DFT results

compound & case & method & remark & polar displacement in the film's middle as a share of the bulk's (along the bulk's direction) [%] & polar displacement of the cations relative to the anions in the film's middle (in-plane magnitude) [Å] & polar displacement of the cations relative to the anions in the film's middle (toward the positive face) [Å] \\
\hline
vacuum-separated ZrO$_2$ (101) slab containing 8 cation planes and constructed from the non-centrosymmetric orthorhombic structure (space group Pca2_1) & polarization along c, H$_2$O adsorbed on both sides, 2 per side per 37 Å² surface cell & r²SCAN+rVV10 & not checked against measurements; it may have no barrier to the lower form; only metastable & 55 & 0.163 & 0.064 \\
vacuum-separated Hf$_{0.5}$Zr$_{0.5}$O$_2$ (001) slab containing 6 cation planes and constructed from the non-centrosymmetric orthorhombic structure (space group Pca2_1) & P$_s$ along c, interleaved Hf and Zr atomic layers, each surface carrying 1 H$_2$O and the positive one donating 1 H⁺ to the negative one, counts per 26 Å² cell & r²SCAN+rVV10 & not checked against measurements & 109 & 0.012 & 0.315 \\